According to PBEsol, a neutral As<sub>i</sub> center in In<sub>2</sub>Ga<sub>4</sub>As<sub>5</sub>Sb (#5) (24-atom cell, from the pure elements) (remark: doubtful: it relaxed to a cell whose proportions differ from the given one's by over 8%) has a ΔE<sub>f</sub> of 2.37 eV.
According to LDA, a neutral Ti<sub>i</sub> center in Ti<sub>5</sub>Ge<sub>2</sub>Sb (#140) (32-atom cell, from the pure elements) (remark: doubtful: it includes the strain energy of another functional's geometry) has a ΔE<sub>f</sub> of 2.21 eV.
At the HSE06 level, a neutral Va<sub>Si</sub> center (site 3 of 4) in Sn<sub>2</sub>Si<sub>4</sub>C<sub>3</sub>Ge<sub>3</sub> (#6) (24-atom cell, from the pure elements) (remark: doubtful: it includes the strain energy of another functional's geometry) shows a ΔE<sub>f</sub> of 0.02 eV.
At the HSE06+D3(BJ) level, a neutral Va<sub>Nb</sub> center in NbWS<sub>3</sub>Te (#6) (36-atom cell, from the pure elements) (remark: doubtful: it includes the strain energy of another functional's geometry) shows a ΔE<sub>f</sub> of 6.81 eV.